## underdense amorphous InGaZnO4 of density 5.53 g/cm³, O atom (bonded to 2 In and 1 Zn; 1.90 Å from the defect) at an O vacancy holding two H (charge 0; as two H on metals; the missing O was bonded to 4 In; nearest metals In at 2.1 Å, In at 2.3 Å, In at 2.3 Å, In at 2.5 Å and Zn at 3.5 Å)
r2SCAN results
remark: such values missed their lab check; a learned potential made the glass; the structure isn't a minimum in HSE06; the sign means little, as η is near 1
NQCC C_Q for ¹⁷O: 4.60 MHz
electric-field-gradient (EFG) asymmetry η: 0.94